Relaxed structures from a DFT study of Rh on Al's site in Ga3AlAs4 (P-43m)

They can include metastable forms and reference structures, such as a clean host or a free molecule. Learned potentials proposed many of the starting structures, and made any amorphous part.

A periodic cell (Al5As24Ga18Rh, net moment 2 μB), relaxed in HSE06:
48
Lattice="-5.6712 -5.6712 5.6712 -5.6712 5.6712 5.6712 -5.6712 0 -11.3425" pbc="T T T"
As -7.124 1.433 -7.08
Ga -8.522 -2.886 -5.682
Al -5.699 0.002 -5.68
Ga -8.525 2.894 -5.669
As -7.115 -1.432 -4.27
As -9.93 1.445 -4.267
As -9.92 -4.351 -4.241
Ga -11.346 -2.881 -2.852
Ga -14.128 0.003 -2.881
Ga -8.511 0.011 -2.853
Ga -2.877 -0.012 -2.879
Ga -11.331 2.885 -2.857
Ga -5.683 -2.829 -2.84
As -7.071 -4.244 -1.398
As -9.924 -1.425 -1.442
As -4.272 -1.405 -1.427
As -12.74 1.427 -1.445
As -7.086 1.416 -1.424
As -9.92 4.264 -1.404
Ga -8.508 -2.824 -0.002
Al -11.333 0.003 -0.013
Al -5.682 0.001 0.013
Rh -0.004 0.003 0.002
Ga -8.507 2.828 -0.003
As -9.946 -4.245 1.393
As -12.742 -1.405 1.425
As -7.09 -1.428 1.441
As -1.429 -1.315 1.429
As -9.925 1.418 1.422
As -4.278 1.429 1.442
As -7.095 4.265 1.403
Ga -5.669 -2.882 2.849
Ga -11.332 -2.829 2.836
Ga -8.503 0.011 2.85
Ga -14.137 -0.014 2.875
Ga -2.889 0.006 2.877
Ga -5.683 2.887 2.853
As -7.1 -4.349 4.243
As -9.903 -1.428 4.267
As -4.281 -1.448 4.277
As -7.084 1.445 4.264
Ga -8.495 -2.884 5.674
Al -11.319 0.004 5.678
Al -5.673 0.007 5.671
Ga -8.487 2.894 5.666
As -7.065 -1.448 7.063
As -9.891 1.433 7.079
As -9.918 -1.313 9.918

A periodic cell (Al5As24Ga18Rh, charge -2), relaxed in HSE06:
48
Lattice="-5.6712 -5.6712 5.6712 -5.6712 5.6712 5.6712 -5.6712 0 -11.3425" pbc="T T T"
As -7.062 -1.19 -9.932
As -7.152 1.435 -7.092
As -9.977 -1.497 -7.023
Rh -11.336 -5.536 -5.664
Al -11.336 0 -5.662
Al -5.719 0.02 -5.71
Ga -8.555 2.953 -5.728
Ga -8.545 -2.951 -5.62
As -12.693 -1.498 -4.305
As -7.112 -1.416 -4.276
As -9.94 1.487 -4.272
As -9.857 -4.441 -4.18
Ga -11.29 -2.949 -2.874
Ga -14.094 -0.065 -2.88
Ga -8.527 0.03 -2.866
Ga -2.913 0.01 -2.931
Ga -11.402 2.938 -2.879
Ga -5.677 -2.8 -2.819
As -9.936 -1.408 -1.439
As -4.251 -1.393 -1.414
As -15.606 -1.187 -1.392
As -12.736 1.424 -1.442
As -7.081 1.424 -1.429
As -9.922 4.258 -1.399
As -7.019 -4.219 -1.334
Ga -8.5 -2.78 0.007
Al -11.333 0.023 0
Al -5.666 0.022 0.017
Ga -8.501 2.836 0.006
As -9.98 -4.22 1.35
As -12.746 -1.393 1.431
As -9.918 1.426 1.446
As -7.081 4.256 1.414
As -7.062 -1.409 1.454
As -4.264 1.425 1.458
Ga -11.324 -2.802 2.835
Ga -5.704 -2.95 2.885
Ga -2.905 -0.065 2.893
Ga -14.086 0.008 2.947
Ga -8.472 0.031 2.88
Ga -5.598 2.941 2.895
As -7.141 -4.437 4.194
As -9.888 -1.415 4.289
As -7.057 1.487 4.287
Ga -8.456 -2.948 5.63
Al -11.283 0.018 5.725
Ga -8.44 2.953 5.742
As -9.846 1.436 7.103

A periodic cell (Al5As24Ga18Rh, charge -1, net moment 1 μB), relaxed in HSE06:
48
Lattice="-5.6712 -5.6712 5.6712 -5.6712 5.6712 5.6712 -5.6712 0 -11.3425" pbc="T T T"
As -7.115 1.447 -7.077
Al -11.341 0.038 -5.67
Al -5.696 0.015 -5.678
Ga -8.517 2.936 -5.707
Ga -8.561 -2.922 -5.646
As -9.997 -4.434 -4.328
As -12.69 -1.46 -4.32
As -7.125 -1.424 -4.28
As -9.939 1.498 -4.27
Ga -14.05 0.019 -2.955
Ga -11.307 -2.922 -2.895
Ga -8.527 0.032 -2.865
Ga -11.377 2.939 -2.857
Ga -5.688 -2.811 -2.835
Ga -2.835 0.029 -2.84
As -9.936 -1.422 -1.452
As -15.478 -1.249 -1.522
As -7.078 -4.24 -1.401
As -4.268 -1.387 -1.428
As -12.736 1.445 -1.441
As -7.085 1.424 -1.424
As -9.917 4.28 -1.403
Ga -8.507 -2.804 0
Al -11.335 0.013 -0.015
Al -5.678 0.01 0.02
Ga -8.506 2.844 0
As -9.934 -4.241 1.404
As -12.744 -1.387 1.43
As -9.925 1.426 1.428
As -4.277 1.445 1.441
As -7.094 4.28 1.405
As -7.076 -1.426 1.457
As -1.529 -1.244 1.523
Ga -11.324 -2.811 2.837
Ga -14.176 0.029 2.841
Ga -5.701 -2.923 2.896
Ga -8.485 0.031 2.866
Ga -5.635 2.938 2.857
Ga -2.961 0.022 2.955
As -7.017 -4.432 4.331
As -4.319 -1.459 4.321
As -9.889 -1.421 4.281
As -7.072 1.498 4.273
Ga -8.451 -2.919 5.644
Al -11.316 0.017 5.681
Ga -8.49 2.94 5.709
Rh -5.669 5.399 5.669
As -9.894 1.448 7.079

A periodic cell (Al5As24Ga18Rh, charge +2), relaxed in DD-RSH-CAM:
48
Lattice="-5.6712 -5.6712 5.6712 -5.6712 5.6712 5.6712 -5.6712 0 -11.3425" pbc="T T T"
Rh -5.684 0.007 -11.328
Ga -8.503 0.063 -8.499
As -7.095 1.445 -7.061
Ga -8.496 -2.819 -5.73
Al -5.681 0.004 -5.648
Ga -8.518 2.857 -5.611
As -9.98 -4.301 -4.314
As -7.102 -1.434 -4.259
As -9.92 1.398 -4.255
As -4.24 1.41 -4.241
Ga -11.393 -2.825 -2.836
Ga -2.845 -0.05 -2.837
Ga -8.495 -0.014 -2.828
Ga -5.665 2.82 -2.826
Ga -11.269 2.852 -2.845
As -9.919 -1.442 -1.431
As -4.29 -1.406 -1.414
As -12.744 1.442 -1.44
As -7.081 1.405 -1.411
As -9.928 4.277 -1.394
Ga -8.506 -2.856 -0.004
Al -11.329 0.001 -0.028
Al -5.685 0.004 0.026
Ga -8.506 2.821 -0.004
As -12.723 -1.409 1.409
As -7.094 -1.44 1.426
As -1.382 -1.368 1.372
As -9.928 1.406 1.407
As -4.272 1.444 1.442
As -7.086 4.277 1.391
Ga -5.623 -2.823 2.828
Ga -14.168 -0.054 2.83
Ga -8.519 -0.015 2.824
Ga -11.348 2.819 2.821
Ga -5.745 2.856 2.844
As -4.244 -1.395 4.241
As -12.776 1.409 4.233
As -7.029 -4.303 4.309
As -9.909 -1.436 4.256
As -7.094 1.398 4.253
Al -11.335 0.001 5.641
Ga -8.503 2.85 5.605
Ga -8.512 -2.825 5.724
Al -5.673 0.007 5.671
As -7.103 -1.391 7.101
As -9.925 1.439 7.064
Ga -8.513 0.065 8.498
As -9.986 -1.344 9.987

A periodic cell (Al5As24Ga18Rh, charge +1, net moment 1 μB), relaxed in DD-RSH-CAM:
48
Lattice="-5.6712 -5.6712 5.6712 -5.6712 5.6712 5.6712 -5.6712 0 -11.3425" pbc="T T T"
Ga -8.561 0.054 -8.448
As -7.084 1.436 -7.069
Ga -8.506 -2.84 -5.716
Al -11.341 0.03 -5.67
Al -5.669 0.007 -5.654
Ga -8.494 2.876 -5.653
As -9.987 -4.327 -4.352
As -12.734 -1.406 -4.275
As -7.106 -1.423 -4.269
As -9.922 1.446 -4.265
Ga -11.365 -2.86 -2.866
Ga -11.313 2.901 -2.868
Ga -5.682 -2.837 -2.85
Ga -8.508 0.008 -2.842
Ga -2.83 -0.029 -2.811
As -12.732 1.451 -1.451
As -7.106 -4.255 -1.439
As -9.924 -1.438 -1.442
As -4.291 -1.403 -1.413
As -15.54 -1.306 -1.422
As -7.081 1.41 -1.409
As -9.921 4.278 -1.404
Ga -8.506 -2.838 0
Al -11.329 0.01 -0.031
Al -5.682 0.007 0.032
Ga -8.504 2.833 0
As -9.907 -4.257 1.437
As -12.72 -1.403 1.412
As -7.085 -1.44 1.445
As -1.475 -1.304 1.431
As -9.926 1.41 1.411
As -7.087 4.28 1.406
As -4.282 1.451 1.451
Ga -11.328 -2.836 2.849
Ga -14.18 -0.031 2.811
Ga -8.503 0.007 2.844
Ga -5.646 -2.862 2.868
Ga -5.696 2.901 2.867
As -9.909 -1.418 4.271
As -4.278 -1.407 4.276
As -7.086 1.445 4.265
As -7.033 -4.325 4.361
Ga -8.509 -2.837 5.714
Al -11.342 0.012 5.656
Ga -8.512 2.877 5.651
Rh -5.673 5.58 5.674
As -9.924 1.436 7.075
Ga -8.45 0.048 8.45

A periodic cell (Al5As24Ga18Rh), relaxed in DD-RSH-CAM:
48
Lattice="-5.6712 -5.6712 5.6712 -5.6712 5.6712 5.6712 -5.6712 0 -11.3425" pbc="T T T"
Ga -8.63 0.046 -8.381
As -7.093 1.433 -7.063
Ga -8.548 -2.901 -5.697
Al -5.677 0.002 -5.651
Ga -8.499 2.917 -5.695
As -10.044 -4.414 -4.406
As -7.134 -1.437 -4.285
As -9.937 1.49 -4.278
As -4.235 1.413 -4.23
Ga -11.347 -2.916 -2.904
Ga -5.692 -2.831 -2.854
Ga -8.526 0.022 -2.864
Ga -11.36 2.944 -2.875
Ga -2.813 -0.015 -2.793
As -9.934 -1.45 -1.468
As -15.457 -1.245 -1.51
As -12.727 1.449 -1.463
As -7.111 -4.259 -1.444
As -4.296 -1.402 -1.417
As -7.085 1.404 -1.411
As -9.922 4.28 -1.404
Ga -8.508 -2.829 -0.002
Al -11.331 0.002 -0.043
Al -5.687 -0.002 0.042
Ga -8.507 2.834 -0.002
As -12.72 -1.4 1.414
As -9.929 1.405 1.409
As -7.093 4.282 1.402
As -7.082 -1.453 1.468
As -1.556 -1.238 1.507
As -4.292 1.448 1.459
Ga -11.325 -2.83 2.85
Ga -14.204 -0.017 2.79
Ga -5.666 -2.916 2.902
Ga -8.49 0.022 2.861
Ga -5.658 2.942 2.871
As -9.884 -1.435 4.282
As -4.316 -1.431 4.314
As -7.079 1.49 4.277
As -6.975 -4.412 4.405
Ga -8.47 -2.899 5.692
Al -11.339 0.005 5.65
Al -5.673 0.047 5.671
Ga -8.514 2.919 5.694
Rh -5.672 5.377 5.667
As -7.027 -1.433 7.026
As -9.921 1.432 7.065
Ga -8.384 0.041 8.377

A periodic cell (Al5As24Ga18Rh, charge -1, net moment 3 μB), relaxed in DD-RSH-CAM:
48
Lattice="-5.6712 -5.6712 5.6712 -5.6712 5.6712 5.6712 -5.6712 0 -11.3425" pbc="T T T"
As -7.079 1.406 -7.103
Ga -8.517 -2.837 -5.654
Al -5.665 0.006 -5.689
Ga -8.514 2.836 -5.706
As -9.936 -4.257 -4.263
As -7.076 -1.397 -4.263
As -9.93 1.425 -4.259
Ga -11.325 -2.837 -2.847
Ga -5.674 -2.824 -2.831
Ga -8.512 0.006 -2.842
Ga -2.826 0.028 -2.83
Ga -11.372 2.834 -2.839
As -7.083 -4.252 -1.403
As -9.937 -1.395 -1.404
As -4.243 -1.415 -1.418
As -12.769 1.405 -1.404
As -7.083 1.421 -1.421
As -9.926 4.255 -1.428
Ga -8.508 -2.819 -0.002
Al -11.357 0.006 0.015
Al -5.659 0.006 -0.015
Rh -0.005 0.002 0.004
Ga -8.508 2.844 -0.003
As -9.932 -4.251 1.401
As -12.772 -1.417 1.415
As -7.078 -1.395 1.402
As -9.931 1.422 1.418
As -4.245 1.406 1.401
As -7.09 4.254 1.425
Ga -11.341 -2.824 2.828
Ga -5.689 -2.836 2.843
Ga -14.188 0.027 2.826
Ga -8.504 0.006 2.838
Ga -2.832 -0.03 2.826
Ga -5.641 2.836 2.837
As -7.077 -4.257 4.26
As -9.939 -1.397 4.261
As -4.265 -1.415 4.266
As -7.085 1.425 4.256
As -4.268 4.264 4.266
Ga -8.497 -2.838 5.648
Al -11.351 0.005 5.688
Al -5.673 0.002 5.671
Ga -8.504 2.834 5.7
As -7.08 -1.415 7.076
As -9.936 1.405 7.101
As -7.083 4.257 7.081
Ga -8.514 -0.03 8.515

A periodic cell (Al5As24Ga18Rh, charge -2, net moment 2 μB), relaxed in DD-RSH-CAM:
48
Lattice="-5.6712 -5.6712 5.6712 -5.6712 5.6712 5.6712 -5.6712 0 -11.3425" pbc="T T T"
As -7.075 1.404 -7.105
Al -5.663 0.009 -5.69
Ga -8.501 2.865 -5.739
Ga -8.549 -2.875 -5.626
As -10.008 -4.34 -4.345
As -7.092 -1.391 -4.273
As -9.938 1.47 -4.27
Ga -11.294 -2.88 -2.886
Ga -14.116 -0.029 -2.891
Ga -8.524 0.031 -2.855
Ga -5.684 -2.806 -2.828
Ga -2.798 0.064 -2.802
Ga -11.407 2.87 -2.838
As -15.517 -1.367 -1.49
As -7.09 -4.246 -1.407
As -9.942 -1.395 -1.422
As -4.242 -1.402 -1.424
As -12.765 1.409 -1.401
As -7.078 1.428 -1.423
As -9.918 4.264 -1.43
Ga -8.508 -2.8 -0.001
Al -11.357 0.004 0.009
Al -5.661 0.004 -0.009
Ga -8.509 2.849 -0.002
As -9.926 -4.246 1.406
As -12.774 -1.404 1.422
As -7.075 -1.395 1.422
As -9.938 1.428 1.422
As -4.251 1.409 1.399
As -7.098 4.263 1.428
As -1.499 -1.37 1.488
Ga -11.333 -2.807 2.826
Ga -14.217 0.063 2.799
Ga -5.609 2.87 2.836
Ga -5.719 -2.88 2.881
Ga -8.493 0.03 2.853
Ga -2.899 -0.03 2.888
As -7.004 -4.34 4.34
As -9.924 -1.392 4.271
As -4.303 -1.435 4.303
As -7.078 1.47 4.269
Ga -8.465 -2.876 5.62
Al -11.354 0.009 5.69
Al -5.673 0.021 5.671
Ga -8.515 2.865 5.735
Rh -5.672 5.45 5.67
As -7.04 -1.437 7.037
As -9.94 1.404 7.103

A periodic cell (Al5As24Ga18Rh, charge -3, net moment 1 μB), relaxed in DD-RSH-CAM:
48
Lattice="-5.6712 -5.6712 5.6712 -5.6712 5.6712 5.6712 -5.6712 0 -11.3425" pbc="T T T"
As -7.043 -1.313 -9.945
As -7.106 1.4 -7.119
As -9.963 -1.461 -7.037
Ga -8.526 2.889 -5.754
Rh -11.344 -5.649 -5.665
Al -11.336 -0.003 -5.664
Al -5.679 0.024 -5.713
Ga -8.543 -2.898 -5.599
As -9.929 -4.367 -4.258
As -12.704 -1.462 -4.291
As -7.079 -1.378 -4.266
As -9.939 1.472 -4.268
Ga -11.272 -2.902 -2.871
Ga -8.521 0.041 -2.856
Ga -2.839 0.07 -2.865
Ga -5.671 -2.786 -2.809
Ga -14.145 -0.098 -2.83
Ga -11.429 2.876 -2.845
As -9.938 -1.373 -1.411
As -4.221 -1.392 -1.413
As -15.624 -1.301 -1.373
As -12.77 1.392 -1.396
As -7.072 1.438 -1.422
As -9.921 4.257 -1.422
As -7.042 -4.218 -1.347
Ga -8.5 -2.767 0.008
Al -11.352 0.019 0.026
Al -5.647 0.021 -0.009
Ga -8.501 2.857 0.006
As -9.96 -4.218 1.365
As -12.777 -1.395 1.426
As -7.063 -1.367 1.425
As -9.928 1.44 1.44
As -4.229 1.399 1.413
As -7.077 4.254 1.437
Ga -11.332 -2.788 2.826
Ga -2.854 -0.099 2.843
Ga -5.722 -2.896 2.877
Ga -8.48 0.043 2.871
Ga -14.157 0.07 2.875
Ga -5.567 2.882 2.866
As -7.065 -4.356 4.261
As -9.922 -1.379 4.281
As -7.06 1.474 4.284
Ga -8.453 -2.894 5.608
Al -11.322 0.023 5.729
Ga -8.472 2.891 5.767
As -9.892 1.401 7.131

A periodic cell (Al5As24Ga18Rh, charge -4), relaxed in DD-RSH-CAM:
48
Lattice="-5.6712 -5.6712 5.6712 -5.6712 5.6712 5.6712 -5.6712 0 -11.3425" pbc="T T T"
As -9.944 -1.44 -7.059
As -7.063 1.371 -7.15
As -10.002 4.322 -6.997
Ga -8.517 2.842 -5.79
Rh -11.331 -5.665 -5.665
Al -11.334 -0.02 -5.663
Al -5.646 0.031 -5.712
Ga -8.555 -2.863 -5.577
As -9.987 -4.339 -4.313
As -12.724 -1.441 -4.27
As -7.053 -1.352 -4.256
As -9.938 1.463 -4.267
As -12.666 4.325 -4.337
Ga -11.254 -2.87 -2.877
Ga -5.663 -2.774 -2.799
Ga -14.199 -0.124 -2.775
Ga -8.518 0.048 -2.848
Ga -2.785 0.091 -2.811
Ga -11.464 2.844 -2.846
As -7.067 -4.211 -1.36
As -4.196 -1.404 -1.401
As -9.941 -1.343 -1.388
As -12.804 1.383 -1.365
As -7.069 1.449 -1.421
As -9.929 4.25 -1.446
Ga -8.501 -2.749 0.011
Al -11.375 0.022 0.044
Al -5.631 0.022 -0.027
Ga -8.502 2.874 0.005
As -9.934 -4.213 1.384
As -12.803 -1.408 1.416
As -7.059 -1.341 1.409
As -4.194 1.382 1.379
As -9.936 1.453 1.435
As -7.072 4.244 1.457
Ga -11.34 -2.776 2.818
Ga -2.799 -0.125 2.787
Ga -14.206 0.094 2.823
Ga -5.741 -2.873 2.892
Ga -8.486 0.052 2.863
Ga -5.537 2.84 2.858
As -7.006 -4.342 4.329
As -9.946 -1.354 4.272
As -7.061 1.46 4.284
Ga -8.441 -2.863 5.588
Al -11.354 0.029 5.73
Ga -8.481 2.844 5.8
As -9.932 1.373 7.161

A periodic cell (Al5As24Ga18Rh, net moment 2 μB), relaxed in DD-RSH-CAM:
48
Lattice="-5.6712 -5.6712 5.6712 -5.6712 5.6712 5.6712 -5.6712 0 -11.3425" pbc="T T T"
As -7.117 1.439 -7.077
Ga -8.528 -2.888 -5.674
Al -5.703 0.002 -5.683
Ga -8.528 2.898 -5.674
As -7.109 -1.431 -4.273
As -9.937 1.445 -4.271
As -4.283 1.419 -4.284
As -9.918 -4.365 -4.239
Ga -11.337 -2.883 -2.857
Ga -14.125 0.009 -2.885
Ga -8.52 0.005 -2.857
Ga -2.881 -0.016 -2.884
Ga -11.336 2.894 -2.859
Ga -5.678 -2.835 -2.842
As -9.932 -1.424 -1.433
As -4.279 -1.402 -1.422
As -12.739 1.434 -1.443
As -7.089 1.403 -1.422
As -9.923 4.266 -1.397
Ga -8.509 -2.83 -0.003
Al -11.337 0.008 -0.015
Al -5.681 0.005 0.015
Rh -0.005 0.002 0.003
Ga -8.506 2.824 -0.002
As -12.737 -1.403 1.419
As -7.084 -1.428 1.432
As -1.435 -1.3 1.433
As -9.924 1.405 1.42
As -4.278 1.434 1.437
As -7.089 4.268 1.396
Ga -11.337 -2.835 2.839
Ga -5.678 -2.885 2.855
Ga -14.133 -0.017 2.88
Ga -8.495 0.006 2.853
Ga -2.892 0.015 2.883
Ga -5.675 2.895 2.855
As -7.105 -4.362 4.242
As -9.909 -1.427 4.269
As -4.283 -1.447 4.28
As -12.734 1.42 4.281
As -7.075 1.446 4.268
Ga -8.49 -2.884 5.666
Al -11.312 0.006 5.681
Al -5.672 0.005 5.671
Ga -8.485 2.899 5.668
As -7.06 -1.446 7.06
As -9.895 1.44 7.078
As -9.913 -1.3 9.915

A periodic cell (Al5As24Ga18Rh, charge -2), relaxed in DD-RSH-CAM:
48
Lattice="-5.6712 -5.6712 5.6712 -5.6712 5.6712 5.6712 -5.6712 0 -11.3425" pbc="T T T"
As -7.058 -1.181 -9.935
As -7.157 1.435 -7.091
As -9.982 -1.498 -7.018
Rh -11.336 -5.525 -5.664
Al -11.336 0.001 -5.663
Al -5.724 0.019 -5.715
Ga -8.558 2.958 -5.731
Ga -8.547 -2.955 -5.619
As -12.688 -1.498 -4.31
As -7.112 -1.415 -4.282
As -9.943 1.488 -4.276
As -9.854 -4.447 -4.175
Ga -11.289 -2.953 -2.873
Ga -14.09 -0.07 -2.882
Ga -8.528 0.03 -2.869
Ga -2.919 0.009 -2.939
Ga -11.405 2.942 -2.882
Ga -5.678 -2.8 -2.821
As -9.941 -1.406 -1.439
As -4.253 -1.392 -1.412
As -15.611 -1.176 -1.389
As -12.733 1.422 -1.442
As -7.079 1.419 -1.427
As -9.925 4.258 -1.396
As -7.012 -4.221 -1.325
Ga -8.5 -2.778 0.007
Al -11.334 0.023 -0.001
Al -5.665 0.022 0.018
Ga -8.501 2.833 0.006
As -9.987 -4.221 1.341
As -12.744 -1.392 1.428
As -9.92 1.421 1.445
As -7.077 4.256 1.411
As -7.057 -1.407 1.454
As -4.267 1.424 1.458
Ga -11.322 -2.802 2.837
Ga -5.705 -2.953 2.885
Ga -2.909 -0.07 2.894
Ga -8.47 0.03 2.882
Ga -5.595 2.945 2.898
Ga -14.079 0.007 2.954
As -7.143 -4.444 4.189
As -9.888 -1.414 4.295
As -7.054 1.488 4.29
Ga -8.454 -2.953 5.629
Al -11.278 0.018 5.73
Ga -8.437 2.958 5.745
As -9.842 1.435 7.102

A periodic cell (Al5As24Ga18Rh, charge -2), relaxed in DD-RSH-CAM:
48
Lattice="-5.6712 -5.6712 5.6712 -5.6712 5.6712 5.6712 -5.6712 0 -11.3425" pbc="T T T"
As -7.006 -1.277 -9.993
As -9.947 -1.468 -7.052
As -7.132 1.419 -7.106
Rh -11.337 -5.431 -5.661
Al -11.336 -0.013 -5.663
Al -5.706 0.02 -5.715
Ga -8.548 2.903 -5.725
Ga -8.523 -2.902 -5.617
As -12.723 -1.467 -4.275
As -7.077 -1.401 -4.266
As -9.934 1.446 -4.267
As -9.839 -4.348 -4.163
Ga -11.29 -2.898 -2.851
Ga -8.516 0.019 -2.856
Ga -2.897 0.014 -2.917
Ga -11.395 2.895 -2.877
Ga -5.67 -2.81 -2.812
Ga -14.153 -0.077 -2.812
As -9.935 -1.387 -1.411
As -4.244 -1.399 -1.406
As -12.742 1.416 -1.422
As -7.078 1.423 -1.425
As -9.927 4.253 -1.403
As -7.028 -4.232 -1.335
As -15.666 -1.273 -1.332
Ga -8.5 -2.787 0.007
Al -11.341 0.024 0.014
Al -5.659 0.025 0.003
Ga -8.5 2.836 0.007
As -9.971 -4.233 1.351
As -12.755 -1.4 1.422
As -7.064 -1.387 1.426
As -9.921 1.424 1.441
As -4.254 1.417 1.436
As -7.072 4.252 1.418
Ga -11.33 -2.811 2.827
Ga -2.846 -0.078 2.827
Ga -5.706 -2.899 2.863
Ga -14.101 0.014 2.93
Ga -8.483 0.02 2.87
Ga -5.603 2.896 2.891
As -7.157 -4.348 4.176
As -9.921 -1.401 4.28
As -7.064 1.446 4.282
Ga -8.475 -2.901 5.628
Al -11.295 0.02 5.729
Ga -8.45 2.902 5.737
As -9.866 1.419 7.119

A periodic cell (Al5As24Ga18Rh, charge -1, net moment 1 μB), relaxed in DD-RSH-CAM with forces of up to 0.14 eV/Å left:
48
Lattice="-5.6712 -5.6712 5.6712 -5.6712 5.6712 5.6712 -5.6712 0 -11.3425" pbc="T T T"
As -7.113 1.449 -7.073
Al -11.341 0.041 -5.67
Al -5.698 0.015 -5.679
Ga -8.518 2.941 -5.708
Ga -8.564 -2.927 -5.641
As -10.002 -4.445 -4.332
As -12.683 -1.463 -4.327
As -7.124 -1.422 -4.285
As -9.941 1.499 -4.273
Ga -14.038 0.025 -2.966
Ga -11.302 -2.926 -2.896
Ga -8.528 0.031 -2.866
Ga -11.377 2.943 -2.858
Ga -5.688 -2.811 -2.837
Ga -2.836 0.034 -2.841
As -9.94 -1.419 -1.45
As -15.468 -1.243 -1.533
As -7.073 -4.241 -1.396
As -4.27 -1.383 -1.427
As -12.731 1.447 -1.438
As -7.083 1.421 -1.423
As -9.918 4.284 -1.401
Ga -8.507 -2.803 0
Al -11.336 0.014 -0.015
Al -5.678 0.011 0.019
Ga -8.506 2.843 0
As -9.939 -4.243 1.399
As -12.742 -1.383 1.43
As -9.927 1.422 1.426
As -4.282 1.446 1.438
As -7.093 4.284 1.403
As -7.073 -1.423 1.455
As -1.54 -1.238 1.535
Ga -11.324 -2.811 2.838
Ga -14.175 0.034 2.843
Ga -5.706 -2.926 2.897
Ga -8.484 0.031 2.868
Ga -5.634 2.941 2.857
Ga -2.973 0.028 2.966
As -7.011 -4.443 4.335
As -4.327 -1.462 4.328
As -9.89 -1.42 4.286
As -7.07 1.499 4.276
Ga -8.448 -2.924 5.639
Al -11.314 0.018 5.682
Ga -8.489 2.944 5.709
Rh -5.669 5.372 5.67
As -9.896 1.45 7.076
